{"formula": "methylated a-SiO2 (SiOCH model) with 2.8 Si-CH3 and 1.4 OH per nm²", "case": "reaction EtOH → OEt* + H* (by O-H scission, opening one of the surface's Si-O bonds; EtOH = ethanol), 1.45 nm² cell", "xc": "optB88-vdW//r2SCAN+rVV10", "remark": "not checked against measurements; one patch of a glass that a learned potential made; the slab may have a lower form", "reaction energy from the separated reactants to the adsorbed products [eV]": -0.80}
{"formula": "the reaction SiH3SiH2* → SiH3* + SiH2* on Ru(0001)", "xc": "optB88-vdW//rev-vdW-DF2", "remark": "not checked against measurements; an adsorbate has partly split", "ΔrE for separately adsorbed species [eV]": -0.18}
{"formula": "reaction CH3C(CH2)CH3* + O* → CH3C(CH2)CH2* + OH* on the Mo(321) surface", "xc": "optB88-vdW//rev-vdW-DF2", "remark": "not checked against measurements", "ΔrE for separately adsorbed species [eV]": -0.08}
{"formula": "the reaction CHC(CF3)O* + O* → CC(CF3)O* + OH* on Ir(111)", "xc": "r2SCAN+rVV10//rev-vdW-DF2", "remark": "not checked against measurements", "ΔrE for separately adsorbed species [eV]": 0.28}
{"formula": "the reaction SiCl2N(CH3)2* → N(CH3)2* + SiCl2* on Si-terminated C49-TiSi2(021) (axes a < c < b)", "xc": "RPBE//rev-vdW-DF2", "remark": "not checked against measurements", "ΔrE for separately adsorbed species [eV]": -0.33}
{"formula": "decomposition of chemisorbed or physisorbed CH3NH to surface-bound CH2NH and H on Al/Co-terminated CoAl(110)", "xc": "rev-vdW-DF2", "remark": "not checked against measurements", "ΔrE for separately adsorbed species [eV]": -0.64}
{"formula": "clean Cu(111)", "case": "reaction Si2Cl6 → Si2Cl5* + Cl*, 0.88 nm² cell", "xc": "RPBE//r2SCAN+rVV10", "remark": "not checked against measurements", "adsorbed-product state energy with respect to the isolated reactants (with annealing of the surface) [eV]": 0.52}
{"formula": "scission of surface-bound Ti(HI)NI3 into surface-bound TiNI3 and HI on the N/Ti termination of TiN(100)", "xc": "RPBE//rev-vdW-DF2", "remark": "this method puts whole depositions too far uphill", "ΔrE for separately adsorbed species [eV]": -0.03}
{"formula": "SiCl3CH2CHCH2* decomposition to CH2CHCH2* + SiCl3* on an Ni-terminated δ-Ni2Si(100) slab with axes labelled so that b < a < c", "xc": "r2SCAN+rVV10//rev-vdW-DF2", "remark": "not checked against measurements", "ΔrE for separately adsorbed species [eV]": -0.70}
{"formula": "reaction Al(N(CH3)2)I* → AlI* + N(CH3)2* on Al-terminated θ-CuAl2(001)", "xc": "r2SCAN+rVV10//rev-vdW-DF2", "remark": "this method puts whole depositions too far uphill", "ΔrE for separately adsorbed species [eV]": 0.58}
{"formula": "reaction Rh(CH2CHCHCH2)(Cp)* + O* → Rh(CH2CHCHCH)(Cp)* + OH* on Rh(111)", "xc": "RPBE//rev-vdW-DF2", "remark": "this method puts whole depositions too far uphill", "ΔrE for separately adsorbed species [eV]": -0.41}
{"formula": "the reaction MoF4* → MoF3* + F* on Mo/Si-terminated tetragonal MoSi2(110)", "xc": "r2SCAN+rVV10//rev-vdW-DF2", "remark": "this method puts whole depositions too far uphill", "ΔrE for separately adsorbed species [eV]": -0.02}